Calculated properties

one In adatom at the A step of Al(111), the step with a square microfacet was studied in r2SCAN+rVV10 (remark: this method missed its lab check on barriers), where its hopping barrier on the upper terrace equals 0.019 eV, its hopping barrier along the step's foot equals 0.224 eV, its barrier for descending the step by a hop, from its upper edge equals 0.205 eV, its Ehrlich-Schwoebel barrier by a hop (descent saddle less terrace saddle) equals 0.177 eV, its barrier for descending the step by exchange, from its upper edge equals 0.198 eV and its Ehrlich-Schwoebel barrier by exchange (descent saddle less terrace saddle) equals 0.171 eV.
a single In adatom at an A step (with a square microfacet) of Au(111) was studied in r2SCAN+rVV10 (remark: this method missed its lab check on barriers), where its hopping barrier on the upper terrace equals 0.073 eV, its hopping barrier along the step's foot equals 0.275 eV, its barrier for descending the step by a hop, from its upper edge equals 0.121 eV, its Ehrlich-Schwoebel barrier by a hop (descent saddle less terrace saddle) equals 0.038 eV, its barrier for descending the step by exchange, from its upper edge equals 0.101 eV and its Ehrlich-Schwoebel barrier by exchange (descent saddle less terrace saddle) equals 0.018 eV.
Within RPBE, a single Au adatom at an A step (with a square microfacet) of Hf(0001) (remark: the same calculation in r2SCAN+rVV10 missed its lab check on barriers; the slab's magnetism may be an artefact) is found to have a hopping barrier on the upper terrace of 0.240 eV, a hopping barrier along the step's foot of 0.386 eV, a barrier for descending the step by a hop, from its upper edge of 0.358 eV, a Ehrlich-Schwoebel barrier by a hop (descent saddle less terrace saddle) of 0.298 eV, a barrier for descending the step by exchange, from its upper edge of 1.019 eV and a Ehrlich-Schwoebel barrier by exchange (descent saddle less terrace saddle) of 0.959 eV.
an adsorbed Hf monomer at a type-B step (triangular microfacet) on Cu(111) was studied in DFT-PBEsol (remark: the same calculation in r2SCAN+rVV10 missed its lab check on barriers; the adatom is metastable, as it's lower once it enters or rearranges the surface), where its hopping barrier on the upper terrace equals 0.056 eV, its hopping barrier along the step's foot equals 0.224 eV, its barrier for descending the step by a hop, from its upper edge equals 1.165 eV, its Ehrlich-Schwoebel barrier by a hop (descent saddle less terrace saddle) equals 1.108 eV, its barrier for descending the step by exchange, from its upper edge equals 0.053 eV and its Ehrlich-Schwoebel barrier by exchange (descent saddle less terrace saddle) equals -0.003 eV.